1. ScHCl in R-3m, sheet, 3 layers: r2SCAN+D3(BJ) vertical height h between the lowest and highest atoms 23.29 Å, average spacing between adjacent layers 8.779 Å
2. Hf2ZrS4Se2, neutral V_Hf defect (site 2 of 2) in a sheet, simulation box of 36 atoms: r2SCAN vertical height h between the lowest and highest atoms 3.731 Å, avg. 1NN radial relaxation around the defect (+ outward, − inward) -0.104 Å, maximum change in position of a host atom 0.827 Å